Simulation summary

Within PET-OMat-S (machine-learned potential), rock-salt AlP in Fm-3m is found to have an energy relative to the zinc blende structure of 284.3 meV/atom.
Within DFT (LDA), wurtzite BP in P63mc is found to have an energy relative to the zinc blende structure of 9.88 meV/atom.
Within vdW-DF-C09, gallium(III) antimonide (GaSb) in P4₂/mnm is found to have an energy relative to the zinc blende structure of 95.39 meV/atom.
Within RPA@r2SCAN, ordered Si₀.₅Ge₀.₅ in P6̄m2 is found to have an energy relative to the zinc blende structure of 16.07 meV/atom.
wurtzite boron monoarsenide was studied in DFT (LDA), where its energy relative to the zinc blende structure equals 7.71 meV/atom.
SC16 GaAs in Pa-3 was studied in N12, where its energy relative to the zinc blende structure equals 146.2 meV/atom.
Within revTPSS, indium monophosphide (InP) in P4₂/mnm (remark: doubtful: it includes the strain energy of another functional's geometry) is found to have an energy relative to the zinc blende structure of 60.77 meV/atom.
Within DFT-HSE06, zinc telluride (ZnTe) in P6₄22 (remark: doubtful: it includes the strain energy of another functional's geometry) is found to have an energy relative to the zinc blende structure of 160.4 meV/atom.